DFT results

We ran r2SCAN on the (111) CTB in BN in F-43m, #216 (rotation twin) and found that its normal displacement across the fault (positive for expansion) is 0.019 Å and its −eΔφ across the fault, going toward the cation face (φ = electrostatic potential) is 0.040 eV. We ran r2SCAN on a disordered bcc W0.833Ti0.167 alloy slipped on (110) by half the Burgers vector 1/2[1-11] (no solute redistribution) (remark: rough) and found that its excess volume of the fault per unit area is 0.18 Å. When the (111) CTB in CSi in F-43m, #216 (rotation twin, 3% tensile strain normal to the plane, including the work done against that constant stress) is calculated with r2SCAN, the normal displacement across the fault (positive for expansion) is 0.007 Å and the −eΔφ across the fault, going toward the cation face (φ = electrostatic potential) is 0.091 eV. We ran r2SCAN on the extrinsic stacking fault on (111) in Si in Fd-3m and found that its normal displacement across the fault (positive for expansion) is 0.035 Å.